crystal, space group, method, result
In3Zn8Ba3, "Immm, orthorhombic", r2SCAN, average Ba Bader charge 1.16 e; average Zn Bader charge -0.34 e; average In Bader charge -0.27 e
BiRh2La, "R-3m, rhombohedral", r2SCAN, average La Bader charge 1.53 e; average Rh Bader charge -0.74 e; average Bi Bader charge -0.05 e
C13H12Cl2O5, "P21, monoclinic", r²SCAN+rVV10, average C Bader charge 0.33 e; average H Bader charge 0.18 e; average O Bader charge -1.19 e; average Cl Bader charge -0.26 e
TcMnBr6, "P-31m, trigonal", r²SCAN+U+rVV10, average Mn Bader charge 1.34 e; average Tc Bader charge 1.39 e; average Br Bader charge -0.46 e
Sn2KI6, "C2/m, monoclinic", r²SCAN+rVV10, average K Bader charge 0.85 e; average Sn Bader charge 1.00 e; average I Bader charge -0.47 e
Fe2PtAl, F-43m, r2SCAN, average Fe Bader charge 0.16 e; average Pt Bader charge -2.29 e; average Al Bader charge 1.98 e
Sn2Ti8C3N3, "P-3m1, trigonal", r2SCAN, average Ti Bader charge 1.63 e; average Sn Bader charge -0.88 e; average C Bader charge -1.90 e; average N Bader charge -1.87 e
AuGe3Te4, "Amm2, orthorhombic", r²SCAN+rVV10, average Au Bader charge -0.20 e; average Ge Bader charge 0.37 e; average Te Bader charge -0.23 e
Pu2CaTl3Te6, "C2/m, monoclinic", r²SCAN+rVV10, average Tl Bader charge 0.49 e; average Ca Bader charge 1.46 e; average Pu Bader charge 1.60 e; average Te Bader charge -1.02 e
SnGa6Mg, "Amm2, orthorhombic", r2SCAN, average Mg Bader charge 1.55 e; average Ga Bader charge -0.21 e; average Sn Bader charge -0.28 e
VMnNi6, P4/mmm, r2SCAN, average V Bader charge 1.17 e; average Mn Bader charge 0.70 e; average Ni Bader charge -0.31 e
Ga16Ir7Sc6, "Fm-3m, cubic", r2SCAN, average Sc Bader charge 1.52 e; average Ir Bader charge -1.66 e; average Ga Bader charge 0.16 e
Sn2AuSr6, "P21/c, monoclinic", r2SCAN, average Sr Bader charge 1.13 e; average Au Bader charge -1.76 e; average Sn Bader charge -2.50 e
Pt4Sc3Ca, "P4/mmm, tetragonal", r2SCAN, average Ca Bader charge 1.37 e; average Sc Bader charge 1.68 e; average Pt Bader charge -1.60 e
AlAg2CaS4, "I-42m, tetragonal", r2SCAN, average Ag Bader charge 0.48 e; average Ca Bader charge 1.57 e; average Al Bader charge 2.34 e; average S Bader charge -1.22 e
NaSb, P21/c, r²SCAN+rVV10, average Na Bader charge 0.82 e; average Sb Bader charge -0.82 e
Rh2Y7Te2, "Imm2, orthorhombic", r2SCAN, average Y Bader charge 1.32 e; average Rh Bader charge -2.95 e; average Te Bader charge -1.66 e
CH7F5N6O2S, "P-1, triclinic", r²SCAN+rVV10, average C Bader charge 1.84 e; average H Bader charge 0.47 e; average O Bader charge -0.57 e; average N Bader charge -0.70 e; average S Bader charge 3.61 e; average F Bader charge -0.69 e
HfNiTl2O6, "R3, rhombohedral", r²SCAN+U, average Tl Bader charge 1.58 e; average Ni Bader charge 1.37 e; average Hf Bader charge 2.69 e; average O Bader charge -1.21 e
BiZn4Pd15, "P4/mmm, tetragonal", r2SCAN, average Pd Bader charge -0.20 e; average Zn Bader charge 0.57 e; average Bi Bader charge 0.72 e
AlSb, "P42/mnm, tetragonal", r²SCAN+rVV10, average Al Bader charge 1.80 e; average Sb Bader charge -1.80 e
IrNaO3, "Cmcm, orthorhombic", r2SCAN, average Na Bader charge 0.89 e; average Ir Bader charge 1.99 e; average O Bader charge -0.96 e
YNi4Ga, P-6m2, r2SCAN, average Y Bader charge 1.72 e; average Ni Bader charge -0.42 e; average Ga Bader charge -0.02 e
C3H3BrN2, P21/c, r²SCAN+rVV10, average C Bader charge 0.65 e; average H Bader charge 0.26 e; average N Bader charge -1.32 e; average Br Bader charge -0.08 e
SrPdBi, P-6m2, r²SCAN+rVV10, average Sr Bader charge 1.41 e; average Pd Bader charge -0.80 e; average Bi Bader charge -0.61 e
La3Si2, "Immm, orthorhombic", r2SCAN, average La Bader charge 1.05 e; average Si Bader charge -1.57 e
C14H20N2O4, C2/c, r²SCAN+rVV10, average C Bader charge 0.39 e; average H Bader charge 0.11 e; average O Bader charge -1.22 e; average N Bader charge -1.31 e
In3Ir2TiHf2, "Amm2, orthorhombic", r2SCAN, average Hf Bader charge 1.61 e; average Ti Bader charge 1.43 e; average Ir Bader charge -1.91 e; average In Bader charge -0.28 e
Y2Pd4ZnSn3, P-4m2, r2SCAN, average Y Bader charge 1.77 e; average Pd Bader charge -0.97 e; average Zn Bader charge 0.14 e; average Sn Bader charge 0.07 e
Au5GaSn4, P1, r2SCAN, average Au Bader charge -0.69 e; average Ga Bader charge 0.64 e; average Sn Bader charge 0.70 e
ScCa2F7, "P21/c, monoclinic", r2SCAN, average Ca Bader charge 1.72 e; average Sc Bader charge 2.24 e; average F Bader charge -0.81 e
Al3Zn2Ba2, "C2/m, monoclinic", r2SCAN, average Ba Bader charge 1.16 e; average Zn Bader charge -1.13 e; average Al Bader charge -0.02 e